With RPBE//rev-vdW-DF2, we obtain for dissociation of adsorbed C$_2$H$_6$ into 2 adsorbed CH$_3$ on the Al-terminated RuAl(100) surface (remark: not checked against measurements) an energy of reaction with all species adsorbed separately of -0.23 eV.

With RPBE//r2SCAN+rVV10, we obtain for the etch step *AsH2 + *AsH → *As + AsH3(g) (AsH3 forming from AsH2 and a neighbouring AsH; once the site has reacted with 3 HF) on bare In$_{0.5}$Ga$_{0.5}$As(110) surface (1.46 nm² supercell) (remark: not checked against measurements; the alloy is an ordered stand-in; the initial surface may have a lower form) a reaction energy including product desorption of 0.70 eV and a reaction energy to the adsorbed products, before desorption of 0.47 eV.